PBEsol run on LiCaAs in P-6m2 finished: formation energy = -0.92 eV per atom
LDA run on BaMgO2 in P4/nmm (remark: doubtful: it includes the strain energy of another functional's geometry) finished: formation energy = -3.01 eV per atom
PBEsol run on CuInSn in P4/nmm finished: formation energy = -0.03 eV per atom
HSE06 run on ordered Cs1.5Rb1.5Au2I in C2/m finished: formation energy = -0.72 eV per atom
r2SCAN run on HfCu4Al in F-43m finished: formation energy = -0.20 eV per atom
r2SCAN run on Mg4Cu3AgAl4 in P2/m finished: formation energy = -0.19 eV per atom
r²SCAN+SOC run on ordered ZnS0.6Te0.4 in C2 (remark: doubtful: it includes the strain energy of another functional's geometry) finished: formation energy = -0.78 eV per atom
PET-OMAD-S (machine-learned potential) run on BaCaPtGa in R3m finished: formation energy = -0.65 eV per atom
HSE06 run on Zr2NbMoN4 in Pmm2 finished: formation energy = -1.24 eV per atom
r²SCAN+D3(BJ) run on ScOI (scandium oxyiodide) in C2/m finished: formation energy = -2.96 eV per atom
LDA run on Ge2SSe3 in C2/m (remark: doubtful: it includes the strain energy of another functional's geometry) finished: formation energy = -0.19 eV per atom
r2SCAN run on Cd4BeTe5 in Imm2 finished: formation energy = -0.52 eV per atom
r²SCAN+rVV10 run on Zn4AlGa3O10 in Fmm2 finished: formation energy = -1.90 eV per atom
PBEsol run on Mg4CuTl in I422 finished: formation energy = 0.00 eV per atom
PBEsol run on TiPtSi in P63mc finished: formation energy = -0.99 eV per atom
HSE06 run on AgGaSe2 in P-4m2 finished: formation energy = -0.55 eV per atom [experiment: AgGaSe2 (I-42d): formation enthalpy -239.4 kJ/mol (298 K, EMF)]
r²SCAN+rVV10 run on ordered InP0.5Sb0.5 in I-42d (remark: doubtful: it includes the strain energy of another functional's geometry) finished: formation energy = -0.25 eV per atom
PBEsol run on CoGeSTe in Cm finished: formation energy = -0.16 eV per atom
SevenNet-l3i5 (machine-learned potential) run on Li4AgAu3Se4 in C2/m finished: formation energy = -0.66 eV per atom
MACE-MPA-0 (machine-learned potential) run on ordered LiIn0.5Al0.5Se0.5S1.5 in P1 finished: formation energy = -1.09 eV per atom
PET-MAD-S 1.6 (machine-learned potential) run on HfAuIn in Cmcm finished: formation energy = -0.36 eV per atom
WC run on LiSr2BiO in P4/mmm (remark: doubtful: it includes the strain energy of another functional's geometry) finished: formation energy = -1.60 eV per atom
r2SCAN run on ordered PtSe0.75S0.25 in I-42m finished: formation energy = -0.40 eV per atom
HSE06 run on TiMoWAl in P4mm (remark: doubtful: it includes the strain energy of another functional's geometry) finished: formation energy = -0.22 eV per atom
r²SCAN+rVV10 run on Mn2PtNi9 in P-3m1 (remark: doubtful: it includes the strain energy of another functional's geometry) finished: formation energy = -0.16 eV per atom
N12 run on ordered GaP0.2As0.6Sb0.2 in R3m finished: formation energy = -0.28 eV per atom
HSE06 run on ordered Sn0.125Si0.875 in Cmm2 (remark: doubtful: it includes the strain energy of another functional's geometry) finished: formation energy = 0.17 eV per atom
r²SCAN+SOC run on SrAuIn2Ge in I4mm finished: formation energy = -0.57 eV per atom
r²SCAN+D3(BJ) run on MgTaN2 in R-3m finished: formation energy = -1.34 eV per atom
PET-OMat-S (machine-learned potential) run on ScPt2Sn in P4/mmm finished: formation energy = -0.82 eV per atom
MACE-MPA-0 (machine-learned potential) run on Sr2AgGa in P4/mmm finished: formation energy = -0.32 eV per atom
PBEsol run on CaZnGeSe4 in I-4 finished: formation energy = -0.79 eV per atom